Calculated properties

near-interface In_Al in an a-Al2O3/a-In3GaZn2O8 stack, 2.3 Å into the amorphous Al2O3 from interface 1, at a site bonded to 4 O, Fermi level at the VBM of amorphous In3GaZn2O8, against tetragonal In and fcc Al
functional: HISS
remark: one site in one model; a hybrid's energy for a metal is a doubtful reference; not checked against measurements
formation energy (charge 0): 4.61 eV

interstitial C near the interface of Si4O5N2 on Si(001), 0.7 Å into the Si from interface 2, bonded to 1 H + 3 Si at charge +2, bonded to 3 Si at charge -2, Fermi level at the VBM of Si, against graphite
functional: HISS
remark: one site in one model; not checked against measurements
formation energy (charge 0): 2.18 eV

OOH adsorbed on Ir(111) with a precoverage of 2.9 CH2CHCH2 nm⁻², 1.03 nm² cell
functional: optB88-vdW//rev-vdW-DF2
remark: the same calculation in rev-vdW-DF2 missed its lab check on clean surfaces; an adsorbed state may be short-lived
formation energy (against H2O(g) and H2(g)): 3.08 eV

c-CCHCH(O)CHCH/Rh(100)
functional: rev-vdW-DF2
remark: this method missed its lab check
formation energy (against H2O(g), CH4(g) and H2(g)): 5.16 eV

Co(EtCp) adsorbed on Co/Si-terminated CoSi2(110)
functional: RPBE//rev-vdW-DF2
remark: the same calculation in rev-vdW-DF2 missed its lab check
formation energy (against Co(s), CH4(g) and H2(g)): 6.97 eV

Al(N(CH3)2)(hfac) adsorbed on Al/Cu-terminated η2-CuAl(001) (axes b < c < a), hfac: hexafluoroacetylacetonate
functional: rev-vdW-DF2
remark: this method missed its lab check
formation energy (against Al(s), CH4(g), NH3(g), H2O(g), HF(g) and H2(g)): 6.51 eV

N on O's site in amorphous In-Ga-Zn oxide (In:Ga:Zn = 3:1:1), at an O site originally bonded to Zn at 1.92 Å, In at 2.06 Å, In at 2.08 Å, Fermi level at the conduction band minimum, against ½N2 and ½O2
functional: HISS
remark: a learned potential made the glass; not checked against measurements, and a related check on crystals missed; one site in one model; includes a lasting rearrangement of the glass
formation energy (charge +1): 5.59 eV

interstitial O in amorphous In-Ga oxide (In:Ga = 1:5), at a site where it rests at charge 0 as a peroxide ion, with O bonded to Ga at 1.97 Å, Ga at 2.01 Å, and O bonded to Ga at 1.95 Å, In at 2.23 Å, Fermi level at the conduction band minimum, against ½O2
functional: DFT (r2SCAN)
remark: a learned potential made the glass; not checked against measurements, and a related check on crystals missed; one site in one model
formation energy (charge -2): -1.22 eV

F_i defect in amorphous In-Zn oxide, cation ratio In:Zn = 5:1, at a site where it rests at charge -1 as a fluoride ion, with F bonded to In at 2.16 Å, In at 2.24 Å, In at 2.27 Å, Fermi level at the conduction band minimum, against ½F2
functional: DFT (r2SCAN)
remark: a learned potential made the glass; not checked against measurements; one site in one model; includes a lasting rearrangement of the glass
formation energy (charge -1): -2.75 eV

CH2CHCC adsorbed on Si/Ti-terminated C54-TiSi2(131) (axes a < b < c)
functional: optB88-vdW//rev-vdW-DF2
remark: the same calculation in rev-vdW-DF2 missed its lab check
formation energy (against CH4(g) and H2(g)): 3.90 eV

CN on the Ni-terminated (100) surface of δ-Ni2Si (axes b < a < c) bearing 8.6 SiCl species per nm², 1.05 nm² cell
functional: RPBE//rev-vdW-DF2
remark: the same calculation in rev-vdW-DF2 missed its lab check on clean surfaces; the layer has a lower arrangement that the search missed
formation energy (against CH4(g), NH3(g) and H2(g)): 4.40 eV
change in adsorption energy from the clean surface (positive if weaker): 1.96 eV

SiH2Cl adsorbed on Ru/Si-terminated CsCl-type RuSi(110) precovered with 2.1 tmm per nm², 0.97 nm² cell, tmm: trimethylenemethane
functional: rev-vdW-DF2
remark: this method missed its lab check on clean surfaces
formation energy (against SiH4(g), HCl(g) and H2(g)): -2.39 eV
change in adsorption energy from the clean surface (positive if weaker): -0.16 eV

near-interface N_O in an a-HfO2/a-InGaZn4O7 stack, 5.5 Å into the amorphous HfO2 from interface 2, at a site bonded to 4 Hf, Fermi level at the VBM of amorphous InGaZn4O7, against N2 molecules and O2 molecules
functional: HISS
remark: one site in one model; not checked against measurements
formation energy (charge 0): 5.82 eV
formation energy (charge -1): 7.96 eV

interstitial oxygen close to the interface of Al2O3 with the (0001) face of 4H-SiC, 0.4 Å into the amorphous Al2O3 from interface 2, the C face, (000-1), of 4H-SiC against Al2O3, bonded to 3 Si at charge +2, bonded to 2 Al + 1 C at charge -2, Fermi level at the VBM of 4H-SiC, against O2 molecules
functional: DFT (r2SCAN)
remark: one site in one model; not checked against measurements
formation energy (charge 0): -1.41 eV

nitrogen vacancy near the Si3N4/GaN(1-100) interface, 5.2 Å into the amorphous Si3N4 from interface 2, at a site bonded to 3 Si, Fermi level at the VBM of GaN, against N2 molecules
functional: DFT (r2SCAN)
remark: one site in one model; not checked against measurements
formation energy (charge +1): -0.37 eV
formation energy (charge 0): 3.09 eV
formation energy (charge -1): 6.47 eV

Ni(C2H4)Cl adsorbed on Ni(111)
functional: RPBE//rev-vdW-DF2
remark: the same calculation in rev-vdW-DF2 missed its lab check
formation energy (against Ni(s), CH4(g), HCl(g) and H2(g)): 1.72 eV

Rh(CH2CHCH2) adsorbed on the Cl-precovered (3.0 nm⁻²), Al/Rh-terminated RhAl(110) surface, 1.01 nm² cell
functional: rev-vdW-DF2
remark: this method missed its lab check on clean surfaces; the layer rearranges into a higher form than its reference, and a lower one may exist
formation energy (against Rh(s), CH4(g) and H2(g)): 2.95 eV
change in adsorption energy from the clean surface (positive if weaker): 0.02 eV

an interstitial O2 molecule in amorphous In-Ga-Zn oxide (In:Ga:Zn = 1:4:1), at a site beside a void where it rests at charge 0 as a triplet O2 molecule, with O bonded to no metal, and O bonded to In at 2.50 Å, Fermi level at the conduction band minimum, against O2 gas
functional: HISS
remark: a learned potential made the glass; not checked against measurements, and a related check on crystals missed; without dispersion; one site in one model
formation energy (charge 0): 1.38 eV
formation energy (charge -1): -0.07 eV
formation energy (charge -2): -1.41 eV

interstitial C near the interface of SiO2 on the polar faces of 4H-SiC (model 3), 0.6 Å into the amorphous SiO2 from interface 2, the C face, (000-1), of 4H-SiC against SiO2, bonded to 1 C + 1 O at charge +2, bonded to 1 C + 1 H + 1 O + 1 Si at charge -2, Fermi level at the VBM of 4H-SiC, against graphite
functional: hybrid DFT (HSE06)
remark: one site in one model; includes a wider rearrangement of the stack; the defect moves or rebonds away from this site; not checked against measurements
formation energy (charge -1): 5.33 eV
formation energy (charge -2): 8.40 eV

NH2NH on the (321) surface of molybdenum precovered with 10.8 fluorine atoms per nm², 1.11 nm² cell
functional: rev-vdW-DF2
remark: this method missed its lab check on clean surfaces
formation energy (against NH3(g) and H2(g)): 0.43 eV
change in adsorption energy from the clean surface (positive if weaker): 0.78 eV

Al(N(CH3)2)Cl fragment adsorbed on the aluminum-terminated (10-11) surface of Ni2Al3
functional: RPBE//rev-vdW-DF2
remark: the same calculation in rev-vdW-DF2 missed its lab check
formation energy (against Al(s), CH4(g), NH3(g), HCl(g) and H2(g)): -0.03 eV

HfCp(NH)Cl2 adsorbed on Hf/N-terminated HfN(100)
functional: optB88-vdW//rev-vdW-DF2
remark: the same calculation in rev-vdW-DF2 missed its lab check
formation energy (against Hf(s), CH4(g), HCl(g), NH3(g) and H2(g)): -2.58 eV

AlClI on Al-terminated NiAl(100)
functional: RPBE//rev-vdW-DF2
remark: the same calculation in rev-vdW-DF2 missed its lab check; some starts fell apart, so it may be short-lived
formation energy (against Al(s), HCl(g), HI(g) and H2(g)): -3.21 eV

adsorbed H atom on the Si-terminated tetragonal WSi2(112) surface precovered with 7.2 Si atoms/nm², 1.24 nm² cell
functional: optB88-vdW//rev-vdW-DF2
remark: the same calculation in rev-vdW-DF2 missed its lab check on clean surfaces; the surface itself rearranges; an adsorbed state may be short-lived
formation energy (against H2(g)): -0.39 eV
change in adsorption energy from the clean surface (positive if weaker): 0.19 eV

atomic H adsorbed on Si-terminated IrSi(011) (axes b < a < c) precovered with 15.3 Si per nm², 1.57 nm² cell
functional: rev-vdW-DF2
remark: this method missed its lab check on clean surfaces; the surface itself rearranges; the layer is metastable
formation energy (against H2(g)): -0.80 eV
change in adsorption energy from the clean surface (positive if weaker): -0.44 eV

near-interface Si vacancy in Si3N4/Si(001), 9.3 Å into the Si from interface 1, at a site bonded to 4 Si, Fermi level at the VBM of Si, against Si
functional: hybrid DFT (HSE06)
remark: one site in one model; not checked against measurements
formation energy (charge +2): 4.00 eV
formation energy (charge +1): 3.88 eV

near-interfacial H_i defect in an a-HfO2/a-In2O3 stack, 0.9 Å into the amorphous In2O3 from interface 1, bonded to 1 O at charge +1, bonded to 1 In at charge -1, Fermi level at the VBM of amorphous In2O3, against H2 molecules
functional: DFT (r2SCAN)
remark: one site in one model; not checked against measurements
formation energy (charge +1): -2.63 eV

adsorbed CHOH on Ru(0001) bearing 1.3 preadsorbed 2,4-dimethylpentadienyl (dmpd) groups per nm², 1.59 nm² cell, dmpd: 2,4-dimethylpentadienyl
functional: r²SCAN+rVV10//rev-vdW-DF2
remark: the same calculation in rev-vdW-DF2 missed its lab check on clean surfaces; an adsorbed state may be short-lived
formation energy (against CH4(g), H2O(g) and H2(g)): 1.36 eV

In-site vacancy near the interface of HfO2 atop In-terminated InAs(001), 0.2 Å into the InAs from interface 2, the lower cation-terminated (001) face of InAs against HfO2, at a site bonded to 2 As + 3 O, Fermi level at the VBM of InAs, against tetragonal In
functional: hybrid DFT (HSE06)
remark: one site in one model; includes a wider rearrangement of the stack; the defect moves or rebonds away from this site; not converged with the cell's size; a hybrid's energy for a metal is a doubtful reference; not checked against measurements
formation energy (charge +1): 1.40 eV
formation energy (charge -3): 3.98 eV

Mo((CH3)3CN)2(CH3NCH2)(N(CH3)2) adsorbed on Mo/Si-terminated tetragonal MoSi2(110)
functional: rev-vdW-DF2
remark: this method missed its lab check
formation energy (against Mo(s), CH4(g), NH3(g) and H2(g)): 7.65 eV

near-interface In_Si in an a-SiO2/a-InGaZnO4 stack, 5.5 Å into the amorphous SiO2 from interface 1, at a site bonded to 4 O, Fermi level at the VBM of amorphous InGaZnO4, against tetragonal In and Si
functional: hybrid DFT (HSE06)
remark: one site in one model; a hybrid's energy for a metal is a doubtful reference; not checked against measurements
formation energy (charge +1): 7.48 eV
formation energy (charge 0): 8.19 eV
formation energy (charge -1): 9.12 eV

near-interface Si_Hf in an a-HfO2/a-In3GaZn2O8 stack, 0.2 Å into the amorphous In3GaZn2O8 from interface 1, at a site bonded to 6 O, Fermi level at the VBM of amorphous In3GaZn2O8, against Si and hcp Hf
functional: hybrid DFT (HSE06)
remark: one site in one model; includes a wider rearrangement of the stack; a hybrid's energy for a metal is a doubtful reference; not checked against measurements
formation energy (charge 0): 2.62 eV